1. ordered Ba0.5Sr0.5TaNS2 in I4mm: r2SCAN volume per atom 20 Å³ per atom